Calculated properties

r2SCAN+rVV10 gives the (001) surface of SnSO4 (P-1) (ending in O over Sn) an O surface-atom displacement along the outward normal, referenced to the slab center of -0.04 angstrom.
r2SCAN predicts that the (101) face of orthorhombic LaPtZn3 (#63) (terminated by a half layer of LaPtZn over Zn) has a La surface-atom displacement along the outward normal, referenced to the slab center of -0.42 angstrom, a Pt surface-atom displacement along the outward normal, referenced to the slab center of -0.41 angstrom and a Zn surface-atom displacement along the outward normal, referenced to the slab center of -0.11 angstrom.
r2SCAN predicts that the (001) face of monoclinic La2Ni2Al (#15) (terminated by a half layer of Al over La) has an Al surface-atom displacement along the outward normal, referenced to the slab center of -0.24 angstrom.
r2SCAN+rVV10 predicts that the (010) face of orthorhombic KP (#19) (terminated by K over P and K) has a K surface-atom displacement along the outward normal, referenced to the slab center of -0.05 angstrom.
r2SCAN gives the (0001) face of hexagonal Y5Ge3 (#193) (terminated by a half layer of Y over Y3Ge3) an Y surface-atom displacement along the outward normal, referenced to the slab center of -0.16 angstrom.
r2SCAN predicts that the (10-12) face of trigonal BaY2S3 (#164) (terminated by S over Y) has a S surface-atom displacement along the outward normal, referenced to the slab center of 0.09 angstrom.
r2SCAN gives the (001) face of monoclinic Gd2GeO5 (#14) (terminated by O (out of GdO) over Gd, Ge, a half layer of O, O, O, Gd (out of GdO), GdO, O, O, Gd, Ge, 4 O, Ge, Gd, O, O, GdO and GdO) an O surface-atom displacement along the outward normal, referenced to the slab center of -0.02 angstrom.
r2SCAN predicts that the (001) face of orthorhombic Sc3Sb2Se (#71) (terminated by a half layer of ScSe over Sc) has a Sc surface-atom displacement along the outward normal, referenced to the slab center of -0.39 angstrom and a Se surface-atom displacement along the outward normal, referenced to the slab center of -0.05 angstrom.
r2SCAN gives the (110) face of orthorhombic LaPdAs2 (#63) (terminated by La over As) a La surface-atom displacement along the outward normal, referenced to the slab center of -0.34 angstrom.
r2SCAN gives the (001) face of tetragonal UAs2 (#129) (terminated by As over U) an As surface-atom displacement along the outward normal, referenced to the slab center of 0.08 angstrom.
r2SCAN predicts that the (103) face of tetragonal La2MgO4 (#139) (terminated by a half layer of O over O and La) has an O surface-atom displacement along the outward normal, referenced to the slab center of -0.03 angstrom.
r2SCAN predicts that the (111) face of cubic Y6In2C (#225) (terminated by Y3In over C) has an Y surface-atom displacement along the outward normal, referenced to the slab center of 0.05 angstrom and an In surface-atom displacement along the outward normal, referenced to the slab center of -0.15 angstrom.